At the r²SCAN+rVV10 level, orthorhombic Cs$_{2}$CdTiS$_{4}$ [Fddd] shows an average volume per atom of 32 Å3/atom.
At the r²SCAN+U+rVV10 level, orthorhombic Na$_{5}$TiCl$_{8}$ [Cmmm] shows a ΔE$_{f}$ of -2.0 eV per atom.
According to r2SCAN meta-GGA, tetragonal PdCuAu$_{6}$ [P4/mmm] has a real part ε$_{1}$ of the complex permittivity for 633 nm light of -7.8 and an absorptive part ε$_{2}$ of the complex permittivity for 633 nm light of 9.9.
At the r2SCAN meta-GGA level, NaAmTiO4 [P21/m] shows a computed E$_{g}$ of 0.0 eV.
According to r2SCAN meta-GGA, rhombohedral YHf$_{2}$Co$_{9}$ [R$\bar{3}$m] has a nearest-neighbour Co–Co distance of 2.40 Å, a nearest-neighbour bond length d(Hf–Co) of 2.79 Å and a nearest-neighbour bond length d(Y–Co) of 2.82 Å.
According to r2SCAN meta-GGA, orthorhombic PuRhH$_{5}$ [Immm] has a nearest-neighbour bond length d(Rh–H) of 1.66 Å and a nearest-neighbour bond length d(Pu–H) of 2.42 Å.
At the r2SCAN meta-GGA level, Mn4CoCuS8 [No. 216] shows a principal EFG component V$_{zz}$ at the Cu site of 0.00 ×10²¹ V/m², a principal EFG component V$_{zz}$ at the Co site of 0.00 ×10²¹ V/m², a principal EFG component V$_{zz}$ at the Mn site of -0.14 ×10²¹ V/m², a η of the EFG at Mn of 0.00, a magnitude of e²qQ/h at the Mn site of 1.09 MHz and a highest nuclear quadrupole resonance frequency of manganese of 0.328 MHz.
At the r2SCAN meta-GGA level, tetragonal RhPdZnAl [P4mm] shows a principal EFG component V$_{zz}$ at the Zn site of 0.35 ×10²¹ V/m², a η of the EFG at Zn of 0.00, a magnitude of e²qQ/h at the Zn site of 1.02 MHz, a highest nuclear quadrupole resonance frequency of zinc of 0.307 MHz, a principal EFG component V$_{zz}$ at the Al site of 0.31 ×10²¹ V/m² and a η of the EFG at Al of 0.00.